| compound | space group | system | theory | MLIP-BTE fraction of phonon thermal conductivity arising from intermode tunneling at room temperature [%] | relative contribution of four-phonon processes to the scattering of heat-carrying modes at room temperature, from the Boltzmann transport equation with a machine-learned potential [%] | phonon MFP at 50% of cumulative κ_L at room temperature from the Boltzmann transport equation with an MLIP [nm] | aa component of the lattice thermal conductivity tensor at room temperature (phonon Boltzmann equation, ML interatomic potential) [W m⁻¹ K⁻¹] | lattice thermal conductivity along the b axis at room temperature from the Boltzmann transport equation with a machine-learning potential [W m⁻¹ K⁻¹] | lattice contribution to the c-axis thermal conductivity at room temperature from Boltzmann transport theory with a machine learning potential (MLP) [W m⁻¹ K⁻¹] |
|---|---|---|---|---|---|---|---|---|---|
| CsAgSiTe3 | P213, cubic | temperature: 300 | Boltzmann equation in PET-MAD, on a structure that the potential relaxed and DFT didn't | 77.29 | 9.2 | 6.4 | 0.15 | 0.15 | 0.15 |
| Sr6La2Al4O15 | Cc | temperature: 300 | Boltzmann equation in PET-MAD, on a structure that the potential relaxed and DFT didn't | 64.71 | 11.3 | 6.6 | 0.94 | 1.04 | 0.98 |